First-principles data

Ba2UMnO6 [Fm-3m] by r²SCANh => maximum spin magnetic moment on a single atom 4.392 Bohr magnetons